Calculated properties

Within transition-state theory on rev-vdW-DF2//r2SCAN+rVV10 (no better than guessing on published processes), the initial uptake of (cyclopentadienyl)tris(dimethylamido)hafnium after the inhibitor pyrrole (100 Pa; a layer with a one-molecule gap in each cell wherever it stays) on bare W(110) versus amorphous SiO2 with 4.1 OH per nm² (precursor at 10 Pa) (remark: this method missed its lab check on sticking probabilities; first steps on ideal surfaces, not a film's selectivity; one patch of a glass that a learned potential made; the slab has a lower form; this approach missed its lab check on selectivity; uptake on SiO2 is rough; uptake on W(110) is rough) is found to have a log10 of the uptake rate on W(110) over that on SiO2 (150 °C) of -8.3, a log10 of the uptake rate on W(110) over that on SiO2 (250 °C) of -8.8 and a log10 of the uptake rate on W(110) over that on SiO2 (350 °C) of -9.1.